Simulation summary

We ran r2SCAN meta-GGA on ordered Si0.5Ge0.5 (P-6m2, No. 187) ((10-10) plane strained biaxially by -1.5%, remaining dimensions unchanged) and found that its lowest optical phonon at the zone centre (negative if imaginary) is 71.18 cm⁻¹. We ran GGA-PBE on Hf3Ti5N8 (Pmmm) (+0.8% uniaxial strain along [100]) and found that its longest distance from Hf to its first shell of neighbours is 2.223 Å and its mean transverse strain is -0.128 %.